Calculated properties

Crystal & Space group & Case & Functional & Calculated width of the largest electronic gap close to E$_F$ [eV] & Calculated ε(lowest unoccupied) − ε(highest occupied) [eV] \\
\hline
Sc$_2$PbZrO$_6$ & R3, No. 146 & neutral missing O atom (site 2 of 2), 30-atom host supercell & HSE12s & 2.251 & 1.355 \\
InGa$_3$P$_3$As & R3m, No. 160 & Sb-for-As substitution, sublattice concentration 1/4 & hybrid DFT (HSE06) & 0.673 & 0.673 \\